lone Zr atom on a substrate-free pristine 1T-TiS2 single layer; HSE06+rVV10 on r2SCAN+rVV10 geometries (remark: not checked against measurements); through-sheet diffusion barrier from where the atom lands 1.20 eV
clean AlN(11-20), neutral In atom on Al's site, 1.07 nm² cell; r2SCAN+rVV10; mean length of the In atom's bonds to the host (in the top atomic layer) 2.09 Å; mean length of the In atom's bonds to the host (in the second atomic layer) 2.12 Å; mean length of the In atom's bonds to the host (in the third atomic layer) 2.11 Å; mean length of the In atom's bonds to the host (in the fourth atomic layer) 2.10 Å; mean length of the In atom's bonds to the host (in the fifth atomic layer) 2.10 Å
B2* → 2 B* on Mo(321); harmonic transition-state theory on optB88-vdW//rev-vdW-DF2 (remark: the same calculation in rev-vdW-DF2 missed its lab check on barriers); decadic logarithm of the forward rate coefficient in s⁻¹ at 200 °C 2.4; decadic logarithm of the forward rate coefficient in s⁻¹ at 300 °C 4.3; decadic logarithm of the forward rate coefficient in s⁻¹ at 400 °C 5.6; base-10 logarithm of the per-site reverse rate constant in s⁻¹ at 300 °C and unit coverages 5.4
breaking of the Si-N bond by F⁻(aq) in silicon nitride modeled as the cluster Si(OH)3-NHSi(OH)3, 3 extra explicit H2O, [etchant] = 1 M, associative pathway; PBE0-D3(BJ)/SMD//B3LYP-D4 (remark: this method missed its lab check); Gibbs energy change ΔG for forming the prereaction complex from the separated reactants at 25 °C 3.3 kJ/mol; ΔG‡(TS1) vs. separated reactants (Si–F formation, 25 °C) 37.9 kJ/mol; free energy of intermediate 1 (adduct) at 25 °C with respect to the separated reactants 22.9 kJ/mol; TS2 free energy referenced to the free reactants (H-transfer step, T = 25 °C) 45.3 kJ/mol; relative Gibbs energy of the adduct INT2 (25 °C, separated reactants as zero) 9.7 kJ/mol; ΔG(TS3, Si–N cleavage + H transfer) vs. separated reactants at 25 °C 26.7 kJ/mol
gas-phase reaction Al(CH3CH(CH3)O)(CH3)2 + Si(OH)(NH2)3 → Al(CH3CH(CH3)O)(OSi(NH2)3)(CH3) + CH4, second reactant: a molecular model of a silanol on nitride; surface modeled: silicon nitride; ωB97X-D3(BJ) (remark: the new group bends back onto the metal, which a surface may not allow); reaction entropy ΔSr (298 K, 1 bar) -80.9 J/(mol K); ZPE contribution to the enthalpy of reaction 5.4 kJ/mol
monoclinic WO3 (space group P21/c), interstitial sodium, chemical potentials referenced to the elemental phases; r2SCAN with HSE06 band edges (remark: a lower state may be missing; not checked against measurements); midgap formation energy -3.79 eV; thermodynamically stable charge state at EF = E_VBM + Eg/2 1 e
Ga-doped wurtzite Al0.75Sc0.25N with Ga on 50% of cation sites, relaxed lattice parameters and positions (zero stress), one Ga24Sc12Al12N48 SQS, no configurational averaging; DFT-LDA (remark: the same calculation in r2SCAN+rVV10 missed its lab check); basal-plane high-frequency permittivity ε∞,11, 3 ∥ c 5.72; high-frequency relative permittivity ε∞ along c 5.93
pristine Ru(0001), reaction HfCp2Cl2 → Hf(C5H5)2Cl* + Cl* (HfCp2Cl2 = dichlorobis(cyclopentadienyl)hafnium), supercell area of 1.01 nm²; r2SCAN+rVV10 (remark: this method missed its lab check on barriers; a higher saddle may lie on the way; other bonds change too); transition-state level, with the zero of energy at the separated reactants -2.25 eV; largest local barrier along the path, from an on-path minimum 0.02 eV
the second transition state in the aqueous cleavage of the Si-O bond of Si(OH)F2-OSiH3 (a cluster model of SiO2) by F⁻, 2 further explicit waters, etchant at 1 mol/L, associative path; at this point: Si-O forms; B3LYP-D4/C-PCM; length of the Si–O bond to the leaving group 1.679 Å; magnitude of the unstable-mode frequency 52 cm-1; incipient Si–O bond length 2.518 Å; angle between the forming bond and the leaving-group bond 176 degrees
gaseous YMe2(OH), name: hydroxodimethylyttrium; binary-encounter-Bethe (BEB) theory on Hartree-Fock orbitals with an ωB97M-V threshold (remark: not checked against measurements; Hartree-Fock's electronic state may differ from DFT's); 10 eV total electron ionisation (EI) cross-section 0.361 Å²; 12 eV total electron ionisation (EI) cross-section 1.08 Å²; 15 eV total electron ionisation (EI) cross-section 2.61 Å²; 20 eV total electron ionisation (EI) cross-section 5.59 Å²; 30 eV total electron ionisation (EI) cross-section 9.38 Å²; 50 eV total electron ionisation (EI) cross-section 12.4 Å²
In-Ga-Zn oxide (amorphous, 1:3:6 metal atomic ratio), O atom (bonded to 1 In, 1 Ga and 1 Zn; 2.93 Å from the defect) at an O vacancy holding one H (charge +1; as H on metal; the missing O was bonded to 2 Ga and 2 Zn; nearest metals Ga at 1.9 Å, Zn at 2.1 Å, Zn at 2.5 Å, Ga at 3.0 Å and Zn at 3.1 Å); DFT (r2SCAN) (remark: such values missed their lab check; a learned potential made the glass); electric quadrupole coupling constant C_Q of the O-17 nucleus 4.59 MHz; quadrupolar asymmetry 0.84
YCu (space group Pm-3m), r2SCAN structure; PBEsol + Boltzmann transport with a constant mean free path (remark: the same calculation in r2SCAN missed its lab check); 295 K ordinary Hall coeff. (low field, − for electrons, + for holes) 1.38 ×10⁻¹⁰ m³/C
reaction of adsorbed Rh(PF3)2 with adsorbed AlH3Cl to form adsorbed RhH(PF3)2 and AlH2Cl on Rh(111); r2SCAN+rVV10//rev-vdW-DF2 (remark: this method puts whole depositions too far uphill; a bond is so stretched that an adsorbate may be little more than its pieces; a ligand is bound by another atom than usual; the slab's lower magnetic state isn't used); ΔE_rxn (species adsorbed separately) -0.22 eV
O vacancy with added 2 F near the interface of orthorhombic Hf0.5Zr0.5O2(100) on amorphous SiO2, within orthorhombic-phase Hf0.5Zr0.5O2 at a distance of 0.3 Å from interface 1; HISS (remark: one site in one model; not checked against measurements); energy released on binding 2 free F atoms at constant charge +1 8.70 eV; energy released on binding 2 free F atoms at constant charge 0 10.84 eV; binding energy (positive if bound) relative to 2 free F atoms (Fermi level at the CBM of orthorhombic Hf0.5Zr0.5O2) 9.46 eV
amorphous InGaZnO4 surface with an OH density of 6.9 nm⁻², reaction O-SiH2I* + H2O → O-SiH2(OH)* + HI (co-reactant's ligand exchange; following O-H* + SiH2I2 → O-SiH2I* + HI; the grafted Si is bonded to one O of the surface), surface supercell of 1.16 nm²; transition-state theory on ωB97M-V//r2SCAN+rVV10 (remark: r2SCAN+rVV10 missed its lab check on barriers; a higher saddle may lie on the way; a lower path may exist; one patch of a glass that a learned potential made; the products lie above the transition state); decadic logarithm of the rate per available site in 1/s, from the gas phase over the barrier, at 1 Torr and 200 °C 0.1; decadic logarithm of the rate per available site in 1/s, from the gas phase over the barrier, at 1 Torr and 300 °C 0.2; decadic logarithm of the rate per available site in 1/s, from the gas phase over the barrier, at 1 Torr and 400 °C 0.3; decadic logarithm of the kinetic constant in 1/s for an intermediate crossing the barrier at 100 °C 1.4; decadic logarithm of the kinetic constant in 1/s for an intermediate crossing the barrier at 200 °C 3.9; decadic logarithm of the kinetic constant in 1/s for an intermediate crossing the barrier at 300 °C 5.6
gas-phase reaction Al(CH3)2Cp → Al(CH3) + cyclo[CH(CH3)CHCHCHCH]; PBE0-D3(BJ) (remark: the same calculation in ωB97M-V missed its lab check on main-group barriers); activation enthalpy of an individual reaction step at 298 K 299.1 kJ/mol; activation entropy ΔS‡ at 298 K, 1 bar, one step -24 J/(mol K)
In-Ga-Zn oxide (amorphous, 1:3:2 metal atomic ratio), Ga atom (neighbours O at 1.82, 1.85, 1.86 and 1.92 Å; nearest metal In at 3.01 Å; 4.53 Å from the defect) at an O vacancy (charge +1; the missing O was bonded to 2 In, 1 Ga and 1 Zn; nearest metals In at 2.0 Å, In at 2.0 Å, Ga at 2.2 Å, Zn at 2.5 Å and Zn at 3.6 Å); HSE06 on r2SCAN geometries (remark: not checked against measurements; a learned potential made the glass; this method's Ga and In couplings were 30 to 70% too small in two measured radicals; the isotropic part lacks core polarization; this form is never the stable one in HSE06); ⁶⁹Ga Fermi-contact hyperfine constant 144 MHz; principal hyperfine parameter Aii(⁶⁹Ga), smallest by absolute value 137 MHz; ⁶⁹Ga hyperfine principal value (intermediate in magnitude) 138 MHz; largest-magnitude ⁶⁹Ga A-tensor principal component 156 MHz
alpha-Al2O3 (space group R-3c), Ge on Al's site, charge -2, spin 1/2, about C3 symmetry, nucleus: O with 3 Al at 1.78 to 1.86 Å, 2.73 Å from the atom with the most spin, mean of 3 alike; DD-PBE0 on HSE06 geometries (remark: this charge is never the stable one); ¹⁷O hyperfine coupling (Axx + Ayy + Azz)/3 -34.7 MHz; ¹⁷O anisotropic HFCC A_aniso (A∥ = A_iso + 2A_aniso) -4.64 MHz; ¹⁷O CQ 3.39 MHz; net unpaired spin inside the atomic Voronoi polyhedron 0.042 electrons
TaCl5 (space group C2/m); optB88-vdW//rev-vdW-DF2 (remark: not checked against measurements; has imaginary modes); enthalpy of formation at 298 K from solid Ta and Cl2 gas at 1 bar (harmonic approximation) -1.585 eV atom⁻¹
In-Ga-Zn oxide (amorphous, 5:1:6 metal atomic ratio), O atom (bonded to 2 In and 1 Ga; to 3 In and 1 Ga without the defect; 3.36 Å from the defect) at an O vacancy (charge +2; the missing O was bonded to 2 In and 2 Zn; nearest metals In at 2.2 Å, Zn at 2.2 Å, Zn at 2.2 Å, In at 2.3 Å and Zn at 3.6 Å); DFT (r2SCAN) (remark: such values missed their lab check; a learned potential made the glass; includes a lasting rearrangement of the glass); electric quadrupole coupling constant C_Q of the O-17 nucleus 2.87 MHz; quadrupolar asymmetry 0.61
isolated neutral H–In atom pair, lowest state found, referenced to the free atoms; scalar-relativistic CCSD(T) (remark: not checked against measurements); E_int at R = 1.2 Å 1.592 eV; E_int at R = 1.3 Å -0.179 eV; E_int at R = 1.4 Å -1.324 eV
aqueous [Cu(C2O4)2]³⁻, distorted T-shaped, singlet, ligand bound by 3 carboxyl O; ligand, in any protonation state: oxalate; B3LYP-D4/C-PCM with no outer waters; harmonic frequency of the highest-energy normal mode 1635 cm-1
isolated neutral He–Sr atom pair, vs. Ecm, classical scattering on the repulsive part of V(r), lowest state found; scalar-relativistic Hartree-Fock (remark: not checked against measurements); transport cross-section σtr at E = 100 eV 1.72 Å²; transport cross-section σtr at E = 300 eV 0.815 Å²; transport cross-section σtr at E = 1000 eV 0.300 Å²; transport cross-section σtr at E = 3000 eV 0.103 Å²
CHCC(a) → CCC(a) + H(a) on the Si-terminated (10-12) face of TaSi2; r2SCAN+rVV10//rev-vdW-DF2 (remark: the same calculation in rev-vdW-DF2 missed its lab check; the surface itself rearranges); Ea from the adsorbed reactant 1.37 eV
wurtzite GaN (space group P63mc), Sc on Ga's site next to a vacancy of Ga, net spin 2 μB at charge -1 and 1 μB at charge -2; DFT (r2SCAN) (remark: from an extrapolated curve; such barriers missed their lab check, and real ones can be far lower); height of the crossing point above the initial-state minimum in the configuration coordinate diagram, hole capture at q = -2 0.81 eV
zero-bias MIM junction of FE Hf0.5Zr0.5O2(111) (Pca2_1) with Ru(0001) on both sides, 6 cation planes thick, ordered alloy, hcp Ru strained to fit the film, abrupt single-domain model, polarization counted from cubic fluorite, with Ta in place of all the outermost cations and 1/2 O added for each outermost cation at its top interface, polarized away from the top interface, at the interface that the polarization points away from; r2SCAN+rVV10 (remark: not checked against measurements); number of contacts per unit area between film O and electrode Ru atoms 13.3 per nm²; shortest contact distance between film O and electrode Ru atoms 2.01 Å; average O(film)–Ru(electrode) contact distance 2.21 Å; number of contacts per unit area between film Ta and electrode Ru atoms 11.0 per nm²; shortest contact distance between film Ta and electrode Ru atoms 3.03 Å; average Ta(film)–Ru(electrode) contact distance 3.50 Å
rock-salt HfN (space group Fm-3m); TASK (remark: not checked against measurements); specific Sharvin conductance, (001) plane 1.07 ×10¹⁵ S/m²; specific Sharvin conductance, (110) plane 1.15 ×10¹⁵ S/m²; specific Sharvin conductance, (111) plane 1.18 ×10¹⁵ S/m²; orientation-averaged ballistic conductance per unit area 1.14 ×10¹⁵ S/m²
Cu substituting for Ru at the metastable form of the coincidence interface of RuAl(110) with O-terminated α-quartz SiO2(0001), solute occupying an Ru site 2.6 Å from the interface plane, one per 1.26 nm², surface cells matched 10:6, rotated by 0°, SiO2 strained 1.1% and -1%; DFT (r2SCAN) (remark: not checked against measurements; an idealized interface, with no sites tried inside the SiO2; the partner has distorted; the clean interface may be only metastable; the host has moments that may be an artifact; the interface was relaxed in a higher electronic state); bulk-to-segregation-site energy difference for the solute, substitutional in bulk RuAl as reference (negative = exothermic segregation) -0.15 eV
F interstitial at the (110) twin boundary in MnP-type NiSi, one impurity atom per 0.68 nm²; DFT (PBEsol) (remark: not checked against measurements; the fracture surfaces are metastable); Rice-Wang strengthening energy per solute atom (positive = strengthening, negative = embrittling), solute left at its as-cleaved site -3.62 eV
dried amorphous SiO2, with strained, exposed Si and 1.4 free OH per nm², tetrakis(ethylmethylamido)hafnium adsorbed, 1.45 nm² cell; r2SCAN+rVV10 (remark: one patch of a glass that a learned potential made; the slab has a lower form); minimum Hf(molecule)–O(surface) distance 2.05 Å; minimum N(molecule)–Si(surface) distance 1.84 Å; largest relative Hf–N bond length change (elongation) in the adsorbed molecule 17 %; Bader charge of the adsorbate 0.02 e
wurtzite BeO (space group P63mc), interstitial hydrogen, defect charge -1, conc. 1E20 cm-3, temp. 300 K, relaxation-time approx., w/o free-carrier scattering; HSE06 (partly with r2SCAN force constants) + T-matrix and Boltzmann transport (remark: the same calculation in r2SCAN missed its lab check on dopants that give free carriers; the defect's scattering is probably a little low); ν at 50% cumulative κL 7.3 THz; phonon mean free path (MFP) at which cumulative κ reaches 50% of the total 81 nm
bromine transfer from adsorbed SiH2Br2 to the Si-terminated (10-11) surface of hexagonal MoSi2 to form adsorbed SiH2Br; r2SCAN+rVV10//rev-vdW-DF2 (remark: the same calculation in rev-vdW-DF2 missed its lab check; the saddle is mainly another motion than the bond's breaking; further bonds break past the saddle); Ea from the adsorbed reactant 0.25 eV; TS energy vs. gas-phase reactant -0.24 eV